When a neutral indium-site vacancy (V_In) (site 4 of 5) in Ba₂AgIn₇ (P-4m2) (pure-element reservoirs, 30-atom supercell) is calculated with HSE06 (remark: doubtful: it includes the strain energy of another functional's geometry), the defect formation energy is 0.9 eV. When tellurium-site iodine (I_Te) (site 3 of 3) in MgZn₂Te₃ (Cc) (1 out of 18) is calculated with PBEsol+D3(BJ), the calculated widest gap near the Fermi level is 1.566 eV and the calculated gap between filled and empty levels is 0.000 eV.